crystal & space group & case & method & remark & isotropic ⁹¹Zr hyperfine coupling a [MHz] \\
\hline
monoclinic zirconia & P2$_{1}$/c & defect pair of the F interstitial and a F dopant on an O site, charge +1, spin 1/2, on the O site with 3 Zr at a mean 2.09 Å, about C1 symmetry, nucleus: Zr with 7 O at 2.05 to 2.27 Å, 3.53 Å from the atom with the most spin & DFT-HSE06 & the isotropic part is numerically unsure by about 3 MHz; the isotropic part lacks core polarization & 1.60 \\
ZrSiO4 & I41/amd & N on O's site next to a vacancy of O, charge 0, spin 1/2, about Cs symmetry, nucleus: Zr with 7 O at 2.06 to 2.24 Å, 3.76 Å from the atom with the most spin & PBEsol on HSE06 geometries & this charge is never the stable one; the isotropic part is numerically unsure by about 3 MHz; the isotropic part lacks core polarization & -25.6 \\
HfZrO4 & Pc & S on O's site, polar orthorhombic phase, Hf and Zr in alternate (001) planes, charge +3, spin 1/2, on the O site with 2 Hf and 1 Zr at a mean 2.11 Å, about C1 symmetry, nucleus: Zr with 7 O at 1.97 to 2.37 Å, 4.38 Å from the atom with the most spin & r2SCAN on HSE06 geometries & this charge is never the stable one; the isotropic part is numerically unsure by about 3 MHz; the isotropic part lacks core polarization; in a test radical the isotropic part was over 25% off the all-electron value & -4.62 \\